Computed values

formula; system; functional; remark; relative energy of substitutional B, referenced to the most stable B state there [eV]; relative stability of the B interstitial (energy above the lowest-energy B state there) [eV]
B diffusion along the Rh(111)/Si-terminated 3C-SiC(111) coincidence interface; coincidence-site match of 4:3 surface cells, θ = 30°, SiC strain 0.7%, 0.7%; RPBE; "the same calculation in r2SCAN missed its lab check; an idealized interface"; 1.13; 0.00